Calculated properties

| crystal | space group | case | functional | remark | substitution energy E$_{sub}$ [eV] |
|---|---|---|---|---|---|
| trigonal LN | - | yttrium incorporated on the niobium sublattice, 1 in 8 | PET-OMat-S (machine-learned potential) | - | 2.66 |
| Hf2TlC | P63/mmc | Ag substituting for Tl, 1 in 8 | r2SCAN+SOC | - | 1.05 |
| In$_2$SbBi | P$\bar{4}$m2 | aluminum incorporated on the indium sublattice, 1 in 16 | PBEsol | - | 0.04 |
| CaMgS$_2$O$_8$ | P$\bar{3}$m1 | gold incorporated on the magnesium sublattice, 1 in 6 | HSE06 | doubtful: it includes the strain energy of another functional's geometry | 8.82 |